First-principles data

r2SCAN with HSE06 band edges run on CaFe2O4-type SrSc₂O₄, Sc interstitial, in the growth regime where the defect forms most readily finished: ΔH_f (E_F = E_VBM + E_g/2) = 1.15 eV
r2SCAN with HSE06 band edges run on Mg2 N3 Nb1 (#15), Mg-on-Nb antisite defect, in the growth regime where the defect forms most readily finished: ΔH_f (E_F = E_VBM + E_g/2) = 3.08 eV
r2SCAN with HSE06 band edges run on Ba2 C6 Mg1 N6 O6 (#148), Ba-on-Mg antisite defect, Δμ from equilibrium with the host's decomposition products finished: ΔH_f (E_F = E_VBM + E_g/2) = 0.78 eV
r2SCAN with HSE06 band edges run on orthorhombic BaTiO₃, Ti interstitial, in the growth regime where the defect forms most readily (remark: further charges may be stable; By its imaginary polar vibration the perfect crystal would distort at 0 K, and these numbers are for the undistorted form) finished: ΔH_f (E_F = E_VBM + E_g/2) = -1.09 eV
r2SCAN with HSE06 band edges run on tetragonal YNbO4 (I41/a), Cl on O's site, in the growth that favours it most finished: ΔH_f (E_F = E_VBM + E_g/2) = 1.01 eV
r2SCAN with HSE06 band edges run on Ca3 O6 W1 (#148), vacancy on the W sublattice, Wyckoff site 3a, (x, y, z) = (0, 0, 0), atomic chemical potentials minimizing the defect formation energy finished: ΔH_f (E_F = E_VBM + E_g/2) = 8.18 eV
r2SCAN+rVV10 with HSE06 band edges run on Rb5LiO2Te (P4/mmm), O on Te's site, in the growth that favours it most finished: ΔH_f (E_F = E_VBM + E_g/2) = 1.04 eV
r2SCAN with HSE06 band edges run on Ag2HfF6 (P-62m), O on F's site, site 3f at 0.23 0 0, in the growth that favours it most (remark: further charges may be stable) finished: ΔH_f (E_F = E_VBM + E_g/2) = 1.69 eV